When Ag$_{2}$CdSSe$_{3}$Sn (Cm) is calculated with r2SCAN+rVV10, the mean atomic volume is 27 Å³ per atom.
We ran DFT (r2SCAN) on Cu$_{2}$Hf$_{3}$Os (P$\bar{3}$m1) and found that its mean atomic volume is 17 Å³ per atom.
When La2Pd6B (Fm-3m) is calculated with DFT (r2SCAN), the mean atomic volume is 17 Å³ per atom.
We ran revTPSS on Hf$_{2}$N$_{3}$Sc (P$\bar{3}$m1) and found that its mean atomic volume is 11 Å³ per atom.